First-principles data

Task: estimate the transition-state theory on r²SCAN+rVV10 result for the reaction O-H* + Ru(EtCp)(NC4H4) → O-Ru(EtCp)* + pyrrole (Ru(EtCp)(NC4H4) = (ethylcyclopentadienyl)(pyrrolyl)ruthenium) at a full inhibitor layer of bis(dimethylamino)dimethylsilane (bound by SiMe2(NMe2)2 + H* → SiC4H12N* + C2H7N; 0.7 per nm²) on methylated amorphous SiO2 (a model of SiOCH), with 2.8 Si-CH3 and 1.4 OH per nm² (1.45 nm² cell, gas at 10 Pa) (remark: not checked against measurements; one patch of a glass that a learned potential made; the slab may have a lower form; with estimated vibrations).
Answer: Arrhenius activation energy for desorption of the gaseous product at 250 °C 0.72 eV, log10(A_des / s⁻¹) for the gaseous product at 250 °C 17.4 and 250 °C desorption rate constant of the gaseous product, as log10(k/s⁻¹) 10.5

Task: estimate the transition-state theory on ωB97M-V//r²SCAN+rVV10 result for the reaction OH* + imidazole → N2C3H3* + H2O on amorphous Al2O3 film surface with an areal OH density of 7.2/nm² (1.11 nm² supercell, gas pressure 10 Pa) (remark: not checked against measurements; one patch of a glass that a learned potential made; other bonds change too; the slab has a lower form).
Answer: Arrhenius activation energy for desorption of the gaseous product at 250 °C 0.89 eV and 250 °C desorption rate constant of the gaseous product, as log10(k/s⁻¹) 7.9

Q: What does transition-state theory on optB88-vdW//r²SCAN+rVV10 give for the reaction C2H3O2* + H2O → AcOH + OH* at a full inhibitor layer of acetic acid (bound by AcOH + NH2* → C2H3O2* + NH3; 4.3 per nm²) on amorphous Si3N4 with 4.3×10¹⁴ cm⁻² NH2 and 4.3×10¹⁴ cm⁻² NH (1.16 nm² supercell, gas pressure 10 Pa) (remark: r2SCAN+rVV10 missed its lab check on layers' densities and losses; its edge-sharing tetrahedra may be unusually reactive; one patch of a glass that a learned potential made; the slab has a lower form)?
A: The Arrhenius activation energy for desorption of the gaseous product at 250 °C is 0.85 eV and the 250 °C desorption rate constant of the gaseous product, as log10(k/s⁻¹) is 9.5.

Task: estimate the transition-state theory on rev-vdW-DF2//r²SCAN+rVV10 result for the reaction OH* + Hacac → acac* + H2O (Hacac = acetylacetone (enol)) on TiN(111) with a full monolayer of O at the next-layer N lattice sites and 1/3 ML H bonded to O (0.93 nm² supercell, gas pressure 10 Pa) (remark: not checked against measurements).
Answer: Arrhenius activation energy for desorption of the gaseous product at 250 °C 0.67 eV and 250 °C desorption rate constant of the gaseous product, as log10(k/s⁻¹) 9.3

Q: What does transition-state theory on rev-vdW-DF2//r²SCAN+rVV10 give for the reaction [C6H13S]* + Ru(tmm)(CO)3 → [C6H13S]Ru(tmm)(CO)2* + CO (Ru(tmm)(CO)3 = tricarbonyl(trimethylenemethane)ruthenium) at a full inhibitor layer of hexanethiol (bound by HexSH → C6H13S* + ½ H2; 5.7 per nm²) on clean Ru(0001) surface (1.57 nm² supercell, gas pressure 10 Pa) (remark: not checked against measurements; a spectator ligand has slipped on or left its metal; with estimated vibrations)?
A: The Arrhenius activation energy for desorption of the gaseous product at 250 °C is 1.36 eV and the 250 °C desorption rate constant of the gaseous product, as log10(k/s⁻¹) is 1.6.

Q: What does transition-state theory on HSE06-D3(BJ)//r²SCAN+rVV10 give for the reaction O-H* + Hf(MeCp)2Me2 → O-Hf(MeCp)2Me* + CH4 (Hf(MeCp)2Me2 = dimethylbis(methylcyclopentadienyl)hafnium) on amorphous HfO2 film surface with an areal OH density of 6.7/nm² (1.19 nm² supercell, gas pressure 10 Pa) (remark: not checked against measurements; one patch of a glass that a learned potential made)?
A: The Arrhenius activation energy for desorption of the gaseous product at 250 °C is 0.20 eV and the 250 °C desorption rate constant of the gaseous product, as log10(k/s⁻¹) is 10.9.

Q: What does transition-state theory on rev-vdW-DF2//r²SCAN+rVV10 give for the reaction [C6H5N]H* + MoO2Cl2 → [C6H5N]MoO2Cl* + HCl at a full inhibitor layer of aniline (bound by aniline → C6H6N* + ½ H2; 2.0 per nm²) on clean Co(0001) surface (1.47 nm² supercell, gas pressure 10 Pa) (remark: not checked against measurements; the separated products may be too high; with estimated vibrations)?
A: The Arrhenius activation energy for desorption of the gaseous product at 400 °C is 0.30 eV and the 400 °C desorption rate constant of the gaseous product, as log10(k/s⁻¹) is 12.8.

Q: What does transition-state theory on ωB97M-V//r²SCAN+rVV10 give for the reaction O-H* + Ru(EtCp)2 → O-Ru(EtCp)* + EtCpH (Ru(EtCp)2 = bis(ethylcyclopentadienyl)ruthenium) at a full inhibitor layer of trimethoxy(propyl)silane (bound by Si(nPr)(OMe)3 + H* → SiC5H13O2* + CH4O; 1.6 per nm²), less one molecule per cell, on amorphous Ta2O5 film surface with an areal OH density of 4.7/nm² (1.27 nm² supercell, gas pressure 10 Pa) (remark: not checked against measurements; one patch of a glass that a learned potential made; the slab has a lower form; with estimated vibrations)?
A: The Arrhenius activation energy for desorption of the gaseous product at 250 °C is 1.83 eV and the 250 °C desorption rate constant of the gaseous product, as log10(k/s⁻¹) is 2.1.

Task: estimate the transition-state theory on r²SCAN+rVV10 result for the reaction O-H* + HfCp2Cl2 → O-Hf(C5H5)2Cl* + HCl (HfCp2Cl2 = dichlorobis(cyclopentadienyl)hafnium) on amorphous WO3 with 4.1 OH per nm² (a model of tungsten's native oxide) (1.46 nm² cell, gas at 10 Pa) (remark: not checked against measurements; a structure isn't fully relaxed; one patch of a glass that a learned potential made).
Answer: Arrhenius activation energy for desorption of the gaseous product at 250 °C 0.50 eV, log10(A_des / s⁻¹) for the gaseous product at 250 °C 15.3 and 250 °C desorption rate constant of the gaseous product, as log10(k/s⁻¹) 10.5

Q: What does transition-state theory on optB88-vdW//r²SCAN+rVV10 give for the reaction [C4H9S]* + MoCl5 → Cl* + [C4H9S]MoCl4 at a full inhibitor layer of butanethiol (bound by BuSH + OH* → C4H9S* + H2O; 5.7 per nm²), less one molecule per cell, on native cobalt oxide, modelled as wurtzite CoO(0001) with 5.7 bridging OH/nm² (1.40 nm² supercell, gas pressure 10 Pa) (remark: not checked against measurements; in the adsorbed product the ligand only bridges to the surface; other bonds change too; this method nearly closes the oxide's gap; with estimated vibrations)?
A: The Arrhenius activation energy for desorption of the gaseous product at 400 °C is 1.31 eV and the 400 °C desorption rate constant of the gaseous product, as log10(k/s⁻¹) is 9.4.

Q: What does transition-state theory on HSE06-D3(BJ)//r²SCAN+rVV10 give for the reaction O-H* + MoO2Cl2 → O-MoO2Cl* + HCl on amorphous TiO2 film surface with an areal OH density of 4.1/nm² (1.46 nm² supercell, gas pressure 10 Pa) (remark: not checked against measurements; one patch of a glass that a learned potential made)?
A: The Arrhenius activation energy for desorption of the gaseous product at 250 °C is 0.37 eV and the 250 °C desorption rate constant of the gaseous product, as log10(k/s⁻¹) is 11.6.